DFT results

Formula  Space group  Case  Functional  Result
SnTi3  Pm-3n  -  DFT (r2SCAN)  DOS near EF (about ±0.4 eV) 1.433 states/eV per atom
InAlCu10  P-62m  m/n superlattice, m = 2, n = 2  DFT-PBEsol  atomic volume 12.3 Å3/atom